Simulation summary

monoclinic HfO₂ in P2₁/c, lead replacing hafnium (Pb(Hf)), charge 0 by r2SCAN meta-GGA (remark: such values missed their lab check) => initial-state O 1s binding-energy shift from the perfect crystal (one atom 2.1 Å from the defect's centre, the lower in value of 2 sorts there) 0.17 eV, initial-state O 1s binding-energy shift from the perfect crystal (one atom 2.1 Å from the defect's centre, the higher in value of 2 sorts there) 0.26 eV, initial-state O 1s binding-energy shift from the perfect crystal (mean over 2 atoms 2.2 Å from the defect's centre, the lower in value of 2 sorts there) 0.07 eV, initial-state O 1s binding-energy shift from the perfect crystal (one atom 2.2 Å from the defect's centre, the higher in value of 2 sorts there) 0.32 eV, initial-state O 1s binding-energy shift from the perfect crystal (one atom 2.3 Å from the defect's centre) 0.13 eV, initial-state O 1s binding-energy shift from the perfect crystal (one atom 2.4 Å from the defect's centre) -0.06 eV
alpha-Al₂O₃, complex of the oxygen self-interstitial and carbon replacing aluminum (Oᵢ–C(Al)), charge -1 by r2SCAN meta-GGA (remark: such values missed their lab check) => initial-state O 1s binding-energy shift from the perfect crystal (one atom 0.6 Å from the defect's centre) -0.24 eV, initial-state O 1s binding-energy shift from the perfect crystal (one atom 1.7 Å from the defect's centre) 1.46 eV, initial-state O 1s binding-energy shift from the perfect crystal (one atom 1.8 Å from the defect's centre) 1.86 eV, initial-state O 1s binding-energy shift from the perfect crystal (one atom 2.3 Å from the defect's centre) -2.27 eV, initial-state O 1s binding-energy shift from the perfect crystal (one atom 2.5 Å from the defect's centre, the lower in value of 2 sorts there) -2.30 eV, initial-state O 1s binding-energy shift from the perfect crystal (one atom 2.5 Å from the defect's centre, the higher in value of 2 sorts there) -1.12 eV
cubic Y₂O₃, complex of hydrogen at an interstitial site and an yttrium monovacancy (Hᵢ–V(Y)), charge -2, on the Y site with 6 O at 2.25 to 2.33 Å by r2SCAN meta-GGA (remark: such values missed their lab check) => initial-state O 1s binding-energy shift from the perfect crystal (one atom 1.6 Å from the defect's centre) 0.64 eV, initial-state O 1s binding-energy shift from the perfect crystal (one atom 2.2 Å from the defect's centre) -1.12 eV, initial-state O 1s binding-energy shift from the perfect crystal (one atom 2.8 Å from the defect's centre) -1.06 eV, initial-state O 1s binding-energy shift from the perfect crystal (mean over 2 atoms 2.9 Å from the defect's centre) -1.27 eV, initial-state O 1s binding-energy shift from the perfect crystal (one atom 3.2 Å from the defect's centre) -1.17 eV, initial-state O 1s binding-energy shift from the perfect crystal (one atom 4.0 Å from the defect's centre) -0.35 eV
alpha-quartz SiO₂, complex of sulfur replacing oxygen and magnesium replacing silicon (S(O)–Mg(Si)), charge +2 by r2SCAN meta-GGA (remark: such values missed their lab check) => initial-state O 1s binding-energy shift from the perfect crystal (one atom 1.3 Å from the defect's centre) 3.48 eV, initial-state O 1s binding-energy shift from the perfect crystal (one atom 1.6 Å from the defect's centre) 3.50 eV, initial-state O 1s binding-energy shift from the perfect crystal (one atom 1.8 Å from the defect's centre) -0.12 eV, initial-state Si 2p binding-energy shift from the perfect crystal (one atom 2.7 Å from the defect's centre) 2.30 eV, initial-state Si 2p binding-energy shift from the perfect crystal (one atom 3.0 Å from the defect's centre) 1.93 eV, initial-state Si 2p binding-energy shift from the perfect crystal (one atom 3.1 Å from the defect's centre) 2.16 eV
InGaZnO₄ in P2/m, oxygen–indium divacancy (V(O)–V(In)), Ga and Zn ordered in rows, charge -1, on the O site with 1 Zn at 1.98 Å and 3 In at 2.15 to 2.17 Å and the In site with 6 O at 2.15 to 2.21 Å by r2SCAN meta-GGA (remark: such values missed their lab check) => initial-state O 1s binding-energy shift from the perfect crystal (one atom 2.4 Å from the defect's centre) -0.88 eV, initial-state O 1s binding-energy shift from the perfect crystal (one atom 2.5 Å from the defect's centre) -0.85 eV, initial-state O 1s binding-energy shift from the perfect crystal (mean over 2 atoms 2.8 Å from the defect's centre) -1.25 eV, initial-state O 1s binding-energy shift from the perfect crystal (one atom 2.9 Å from the defect's centre) -0.11 eV, initial-state O 1s binding-energy shift from the perfect crystal (one atom 3.1 Å from the defect's centre) 0.36 eV, initial-state O 1s binding-energy shift from the perfect crystal (one atom 3.5 Å from the defect's centre) -1.54 eV
argutite (GeO₂), yttrium replacing germanium (Y(Ge)), charge -1 by r2SCAN meta-GGA (remark: such values missed their lab check) => initial-state O 1s binding-energy shift from the perfect crystal (mean over 4 atoms 2.1 Å from the defect's centre, the lower in value of 2 sorts there) -1.32 eV, initial-state O 1s binding-energy shift from the perfect crystal (mean over 2 atoms 2.1 Å from the defect's centre, the higher in value of 2 sorts there) -0.98 eV, initial-state Ge 2p binding-energy shift from the perfect crystal (mean over 2 atoms 2.9 Å from the defect's centre) -0.57 eV, initial-state O 1s binding-energy shift from the perfect crystal (mean over 4 atoms 3.3 Å from the defect's centre) -0.17 eV, initial-state Ge 2p binding-energy shift from the perfect crystal (mean over 3 atoms 3.5 Å from the defect's centre) -0.33 eV
HfZrO₄ in Pc, rhodium replacing hafnium (Rh(Hf)), polar orthorhombic phase, Hf and Zr in alternate (001) planes, charge -1 by r2SCAN meta-GGA (remark: such values missed their lab check) => initial-state O 1s binding-energy shift from the perfect crystal (one atom 2.0 Å from the defect's centre, the lower in value of 2 sorts there) 0.20 eV, initial-state O 1s binding-energy shift from the perfect crystal (mean over 2 atoms 2.0 Å from the defect's centre, the higher in value of 2 sorts there) 0.37 eV, initial-state O 1s binding-energy shift from the perfect crystal (mean over 2 atoms 2.1 Å from the defect's centre) -0.09 eV, initial-state O 1s binding-energy shift from the perfect crystal (one atom 2.3 Å from the defect's centre) -0.28 eV, initial-state O 1s binding-energy shift from the perfect crystal (one atom 2.9 Å from the defect's centre) -0.66 eV, initial-state O 1s binding-energy shift from the perfect crystal (one atom 3.3 Å from the defect's centre) -0.12 eV
beta-Ga₂O₃, complex of an oxygen monovacancy and magnesium replacing gallium (V(O)–Mg(Ga)), charge +1, on the O site with 4 Ga at 1.87 to 2.08 Å and the Ga site with 6 O at 1.94 to 2.08 Å by r2SCAN meta-GGA (remark: such values missed their lab check) => initial-state O 1s binding-energy shift from the perfect crystal (mean over 2 atoms 2.1 Å from the defect's centre) 0.25 eV, initial-state O 1s binding-energy shift from the perfect crystal (mean over 2 atoms 2.2 Å from the defect's centre) -0.34 eV, initial-state O 1s binding-energy shift from the perfect crystal (one atom 2.9 Å from the defect's centre) 0.77 eV, initial-state O 1s binding-energy shift from the perfect crystal (one atom 3.0 Å from the defect's centre) -0.46 eV, initial-state O 1s binding-energy shift from the perfect crystal (mean over 2 atoms 3.7 Å from the defect's centre, the lower in value of 2 sorts there) 0.38 eV, initial-state O 1s binding-energy shift from the perfect crystal (mean over 2 atoms 3.7 Å from the defect's centre, the higher in value of 2 sorts there) 0.49 eV
monoclinic ZrO2 in P21/c, interstitial Zr, charge 0 by r2SCAN meta-GGA (remark: such values missed their lab check) => initial-state O 1s binding-energy shift from the perfect crystal (one atom 2.4 Å from the defect's centre, the higher in value of 2 sorts there) 0.31 eV, initial-state O 1s binding-energy shift from the perfect crystal (one atom 3.2 Å from the defect's centre) -0.07 eV
bixbyite In2O3 in Ia-3, Pd on In's site, charge +1, on the In site with 6 O at 2.18 Å by r2SCAN meta-GGA (remark: such values missed their lab check) => initial-state O 1s binding-energy shift from the perfect crystal (mean over 6 atoms 2.0 Å from the defect's centre) 0.93 eV, initial-state O 1s binding-energy shift from the perfect crystal (mean over 2 atoms 4.1 Å from the defect's centre) 0.38 eV
wurtzite ZnO in P6₃mc, complex of silicon replacing zinc and sodium replacing zinc (Si(Zn)–Na(Zn)), charge +1 by r2SCAN meta-GGA (remark: such values missed their lab check) => initial-state O 1s binding-energy shift from the perfect crystal (one atom 1.1 Å from the defect's centre) 0.83 eV, initial-state O 1s binding-energy shift from the perfect crystal (mean over 2 atoms 2.3 Å from the defect's centre) 1.33 eV, initial-state O 1s binding-energy shift from the perfect crystal (one atom 2.7 Å from the defect's centre, the lower in value of 2 sorts there) -0.48 eV, initial-state O 1s binding-energy shift from the perfect crystal (one atom 2.7 Å from the defect's centre, the higher in value of 2 sorts there) -0.40 eV, initial-state O 1s binding-energy shift from the perfect crystal (one atom 3.2 Å from the defect's centre) 1.35 eV, initial-state O 1s binding-energy shift from the perfect crystal (one atom 3.6 Å from the defect's centre, the lower in value of 2 sorts there) -0.62 eV
MgO in Fm-3m, complex of hydrogen at an interstitial site and boron replacing magnesium (Hᵢ–B(Mg)), charge 0 by r2SCAN meta-GGA (remark: such values missed their lab check) => initial-state O 1s binding-energy shift from the perfect crystal (mean over 3 atoms 1.8 Å from the defect's centre) 1.03 eV, initial-state O 1s binding-energy shift from the perfect crystal (mean over 3 atoms 2.4 Å from the defect's centre) -0.99 eV